DFT results

BCuHg2S4 [I-42m] / r²SCANh / calculated energy band gap 1.2 eV
HfTiIr [Imma], (013) surface / r2SCAN / E_vac − EF 4.0 eV